Simulation summary

## triclinic MgAgKSeS [P-1]
PBEsol results
remark: doubtful
hole mass (harmonic mean over directions): 0.679 m_e

## tetragonal MgCd2S2Te [I-4m2]
LDA results
remark: doubtful
hole mass (harmonic mean over directions): 0.294 m_e

## Cs3La3S3Te2Se [Cm]
r2SCAN+SOC results
hole mass (harmonic mean over directions): 0.749 m_e

## Li2SnPbBr6 [Pm]
PBEsol results
hole mass (harmonic mean over directions): 2.081 m_e
shear modulus (Hill average): 3.87 GPa
Young's modulus (Hill average): 10.27 GPa
highest zone-centre vibration of the computed cell: 336.6 cm⁻¹
energy of mixing from LiSnBr3 and LiPbBr3 in the P21/m structure: 0.322 meV/atom
Poisson's ratio (Hill average): 0.327

## trigonal Sc4SnTe7 [P-3m1]
r2SCAN results
hole mass (harmonic mean over directions): 0.527 m_e

## MgAgInTe3 [Cm]
PBEsol results
remark: doubtful
hole mass (harmonic mean over directions): 0.168 m_e

## rhombohedral Zn2ScSbS6 [R3]
r2SCAN+rVV10 results
hole mass (harmonic mean over directions): 0.825 m_e

## rhombohedral In4Ca2S7O [R3m]
PBEsol results
remark: doubtful
hole mass (harmonic mean over directions): 0.823 m_e

## triclinic Al4CdZn3As4O4 [P1]
r2SCAN+rVV10 results
hole mass (harmonic mean over directions): 0.661 m_e
energy of mixing from ZnAlAsO and CdAlAsO in the Pca21 structure: -1.720 meV/atom

## LiCd2InTe2Se2 [Fmm2]
optB88-vdW results
hole mass (harmonic mean over directions): 0.262 m_e
shear modulus (Hill average): 12.67 GPa
Young's modulus (Hill average): 33.83 GPa
highest zone-centre vibration of the computed cell: 315.6 cm⁻¹
Poisson's ratio (Hill average): 0.335
longitudinal speed of sound in a polycrystal: 3.197 km/s

## GaVO4 [Fd-3m]
AM05 results
hole mass (harmonic mean over directions): 1.870 m_e

## monoclinic Mg3AsClI2 [Pm]
TM results
remark: doubtful
hole mass (harmonic mean over directions): 0.563 m_e

## orthorhombic Cd3MgS3Te [Pmn21]
PBEsol results
remark: doubtful
hole mass (harmonic mean over directions): 0.423 m_e

## trigonal Bi2BaO6 [P-31m]
LDA results
remark: doubtful
hole mass (harmonic mean over directions): 2.352 m_e

## orthorhombic Cu2Rb3I5 [Immm]
AK13 results
remark: doubtful
hole mass (harmonic mean over directions): 1.623 m_e

## tetragonal Al5P2As2Sb [I-4m2]
SOGGA results
hole mass (harmonic mean over directions): 0.382 m_e